{"formula": "Y₄MgAg₅", "sg": "P4/mmm, no. 123", "xc": "r2SCAN meta-GGA", "formation enthalpy [eV per atom]": -0.28}
{"formula": "Sc2CoSn2", "sg": "I41/amd", "xc": "r2SCAN meta-GGA", "formation enthalpy [eV per atom]": -0.49}
{"formula": "BaMg₂GaGe", "sg": "I4mm, no. 107", "xc": "r2SCAN meta-GGA", "formation enthalpy [eV per atom]": -0.49}
{"formula": "La₄AgAuN", "sg": "Cmcm, no. 63", "xc": "r2SCAN meta-GGA", "formation enthalpy [eV per atom]": -0.75}
{"formula": "Ca₂MgPt₂Ga₃", "sg": "Cm, no. 8", "xc": "r2SCAN meta-GGA", "formation enthalpy [eV per atom]": -0.82}
{"formula": "Pb2MnWO6", "sg": "Pnma", "xc": "r2SCAN+U", "formation enthalpy [eV per atom]": -1.89}
{"formula": "BaAgF₄", "sg": "C2/c, no. 15", "xc": "r2SCAN meta-GGA", "formation enthalpy [eV per atom]": -2.72}
{"formula": "KIn₄", "sg": "I4/mmm, no. 139", "xc": "r2SCAN meta-GGA", "formation enthalpy [eV per atom]": -0.25}
{"formula": "ErNiC₂", "sg": "Amm2, no. 38", "xc": "r2SCAN meta-GGA", "formation enthalpy [eV per atom]": -0.47}
{"formula": "SrCaAuBi", "sg": "F4̄3m, no. 216", "xc": "r2SCAN+rVV10", "formation enthalpy [eV per atom]": -0.93}
{"formula": "La2Ni2Ga3", "sg": "C2/m", "xc": "r2SCAN meta-GGA", "formation enthalpy [eV per atom]": -0.57}
{"formula": "HfRh₄Si₂", "sg": "Pnma, no. 62", "xc": "r2SCAN meta-GGA", "formation enthalpy [eV per atom]": -0.99}
{"formula": "KZnGaBr₄", "sg": "P2₁/m, no. 11", "xc": "r2SCAN+rVV10", "formation enthalpy [eV per atom]": -1.14}
{"formula": "LaIrAl", "sg": "Pnma", "xc": "r2SCAN meta-GGA", "formation enthalpy [eV per atom]": -0.89}
{"formula": "Ca₅In₂Ge", "sg": "I4/mcm, no. 140", "xc": "r2SCAN meta-GGA", "formation enthalpy [eV per atom]": -0.48}
{"formula": "Ag₆CrF₁₂", "sg": "R3̄, no. 148", "xc": "r2SCAN meta-GGA", "formation enthalpy [eV per atom]": -1.68}
{"formula": "C₂H₁₂N₆O₆S₂Zn", "sg": "Fdd2, no. 43", "xc": "r2SCAN+rVV10", "formation enthalpy [eV per atom]": -0.70}
{"formula": "SrRh₂InGe", "sg": "P4/nmm, no. 129", "xc": "r2SCAN meta-GGA", "formation enthalpy [eV per atom]": -0.72}
{"formula": "Ba₄MgIn₂", "sg": "R3̄m, no. 166", "xc": "r2SCAN meta-GGA", "formation enthalpy [eV per atom]": -0.33}
{"formula": "MnGa₂AlS₆", "sg": "C2/c, no. 15", "xc": "r2SCAN meta-GGA", "formation enthalpy [eV per atom]": -0.89}
{"formula": "BaGa₂Cl₈", "sg": "P2/c, no. 13", "xc": "r2SCAN+rVV10", "formation enthalpy [eV per atom]": -1.86}
{"formula": "Rh₃Ga", "sg": "Pmmn, no. 59", "xc": "r2SCAN meta-GGA", "formation enthalpy [eV per atom]": -0.31}
{"formula": "Rb₂CaSnO₄", "sg": "I4̄, no. 82", "xc": "r2SCAN meta-GGA", "formation enthalpy [eV per atom]": -2.06}
{"formula": "Ba₃Pd₄Ag₂", "sg": "C2/m, no. 12", "xc": "r2SCAN meta-GGA", "formation enthalpy [eV per atom]": -0.48}
{"formula": "Hg₃GeO₂F₆", "sg": "P3̄m1, no. 164", "xc": "r2SCAN+rVV10", "formation enthalpy [eV per atom]": -1.76}
{"formula": "LaFeNi₂", "sg": "R3̄m, no. 166", "xc": "r2SCAN meta-GGA", "formation enthalpy [eV per atom]": -0.17}
{"formula": "LaScPt₂Al", "sg": "I4̄m2, no. 119", "xc": "r2SCAN meta-GGA", "formation enthalpy [eV per atom]": -1.18}
{"formula": "CrPt8Zn2", "sg": "C2/m", "xc": "r2SCAN meta-GGA", "formation enthalpy [eV per atom]": -0.34}
{"formula": "Ca3Mg2Ag4", "sg": "C2/m", "xc": "r2SCAN meta-GGA", "formation enthalpy [eV per atom]": -0.24}
{"formula": "Cs3SbS4", "sg": "Pnma", "xc": "r2SCAN+rVV10", "formation enthalpy [eV per atom]": -1.14}
{"formula": "Pa₂GeS₆", "sg": "Pnnm, no. 58", "xc": "r2SCAN+rVV10", "formation enthalpy [eV per atom]": -1.35}
{"formula": "PdZn₁₅", "sg": "P6̄m2, no. 187", "xc": "r2SCAN meta-GGA", "formation enthalpy [eV per atom]": -0.10}